Relaxed structures from a DFT study of B on Mg's site next to a vacancy of O in MgO (Fm-3m)

They can include metastable forms, forms that only their symmetry keeps from distorting, and reference structures, such as a clean host or a free molecule. Many lattices were held, and may come from another functional. Learned potentials proposed many of the starting structures, and made any amorphous part.

A supercell with the defect (1 B, 79 Mg and 79 O atoms, charge +2, net moment 1 μB), relaxed in HSE06:
159
Lattice="4.2038 8.4076 -8.4076 8.4076 8.4076 4.2038 8.4076 -8.4076 4.2038" pbc="T T T"
Mg 6.263 8.408 -6.388
Mg 4.207 6.306 -6.321
O 6.333 6.329 -6.32
Mg 8.39 10.613 -6.204
O 6.355 8.413 -4.252
O 8.396 2.096 -4.19
Mg 10.502 2.105 -4.204
O 12.592 2.113 -4.205
O 2.106 4.204 -4.191
Mg 4.21 4.217 -4.219
O 6.306 4.206 -4.203
Mg 8.406 4.207 -4.215
O 10.501 4.211 -4.205
O 4.218 6.303 -4.206
Mg 6.32 6.318 -4.229
O 8.415 6.347 -4.246
Mg 10.504 6.291 -4.203
O 10.486 8.411 -4.208
Mg 12.632 8.407 -4.191
O 8.415 10.489 -4.204
Mg 10.521 10.524 -4.185
O 10.495 12.606 -4.204
O 12.591 14.699 -4.206
Mg 8.406 8.406 -4.093
O 8.379 0.007 -2.054
Mg 10.522 -0.002 -2.104
O 12.598 0.001 -2.098
O 2.152 2.077 -2.077
O 6.279 2.08 -2.076
Mg 8.428 2.111 -2.114
O 10.504 2.103 -2.097
Mg 12.602 2.102 -2.107
O 14.745 2.096 -2.116
Mg 4.209 2.153 -2.145
O 4.214 4.185 -2.063
Mg 6.314 4.233 -2.12
O 8.4 4.206 -2.1
Mg 10.513 4.206 -2.103
O 12.617 4.204 -2.106
Mg 14.702 4.209 -2.107
O 6.314 6.314 -2.109
Mg 8.412 6.304 -2.091
O 10.509 6.31 -2.102
Mg 12.61 6.294 -2.113
O 14.711 6.306 -2.107
Mg 16.811 6.328 -2.089
O 8.414 8.408 -2.077
Mg 10.511 8.407 -2.091
O 12.608 8.405 -2.121
Mg 14.721 8.41 -2.114
O 16.807 8.409 -2.096
Mg 8.41 10.518 -2.076
O 10.511 10.508 -2.096
Mg 12.614 10.522 -2.114
O 14.706 10.504 -2.102
Mg 16.812 10.505 -2.1
Mg 10.511 12.615 -2.094
O 12.612 12.613 -2.099
Mg 14.714 12.612 -2.119
O 16.815 12.591 -2.093
Mg 12.606 8.398 -0.094
Mg 6.232 -2.154 0.003
O 8.365 -2.06 0.006
Mg 10.528 -2.111 0
O 1.971 -0.003 -0.022
Mg 8.534 -0.003 0.009
O 10.536 -0.002 0.003
Mg 12.628 -0.001 -0.015
O 5.967 0.071 0.037
O 4.274 1.766 0.038
Mg 2.054 2.029 0.001
O 8.405 2.08 -0.001
Mg 10.535 2.111 0
O 12.625 2.097 -0.013
Mg 14.705 2.096 0.002
Mg 6.41 2.21 -0.017
O 6.28 4.207 -0.003
Mg 8.436 4.232 0.002
O 10.512 4.204 -0.001
Mg 12.615 4.196 -0.004
O 14.724 4.204 0
Mg 16.812 4.23 0.028
Mg 4.202 4.335 0.006
Mg 6.316 6.332 0.003
O 8.409 6.306 0.006
Mg 10.519 6.311 0.012
O 12.616 6.316 0.016
Mg 14.702 6.305 0.002
O 16.801 6.313 0.014
Mg 18.911 6.304 0.008
Mg 8.402 8.408 0.01
O 10.529 8.409 0.024
O 14.697 8.411 0.01
Mg 16.819 8.409 -0.004
O 18.896 8.406 0.011
Mg 20.975 8.393 -0.003
Mg 10.51 10.505 0.007
O 12.617 10.5 0.008
Mg 14.717 10.516 -0.016
B 4.727 0.525 0.511
O 4.289 0.086 1.764
Mg 4.205 -2.152 2.023
Mg 6.302 -4.22 2.103
O 8.414 -4.206 2.105
Mg 10.51 -4.207 2.109
O 6.298 -2.076 2.09
Mg 8.413 -2.118 2.095
O 10.515 -2.105 2.1
Mg 12.621 -2.081 2.088
O 8.403 0.003 2.076
Mg 10.536 0.002 2.106
O 12.626 0.001 2.087
Mg 14.711 0.003 2.111
O 6.293 2.093 2.081
Mg 8.427 2.115 2.112
O 10.508 2.094 2.093
Mg 12.617 2.092 2.095
O 14.725 2.091 2.097
O 4.207 4.205 2.078
Mg 6.316 4.226 2.116
O 8.402 4.201 2.09
Mg 10.51 4.195 2.11
O 12.617 4.168 2.082
Mg 14.713 4.181 2.107
O 16.81 4.21 2.111
Mg 12.602 6.211 2.148
O 6.293 6.304 2.102
Mg 8.398 6.304 2.114
O 10.527 6.32 2.099
O 14.686 6.35 2.126
Mg 16.811 6.306 2.119
O 18.906 6.307 2.114
O 8.375 8.408 2.091
Mg 10.421 8.397 2.149
Mg 14.757 8.411 2.062
Mg 6.404 -0.02 2.201
Mg 8.405 -4.212 4.201
O 10.555 -4.243 4.203
O 8.408 -2.102 4.193
Mg 10.504 -2.089 4.198
O 12.611 -2.072 4.2
O 10.507 0 4.195
Mg 12.615 0.01 4.203
O 14.711 0.002 4.203
O 8.397 2.093 4.196
Mg 10.509 2.101 4.201
O 12.61 2.088 4.2
Mg 14.714 2.094 4.209
O 16.828 2.1 4.217
Mg 8.416 4.216 4.205
O 10.495 4.186 4.198
Mg 12.598 4.155 4.202
O 14.726 4.181 4.205
Mg 16.812 4.201 4.212
O 12.61 6.17 4.183
Mg 10.558 6.352 4.194
Mg 14.702 0.002 6.305
O 14.706 2.099 6.311
Mg 16.795 2.101 6.309
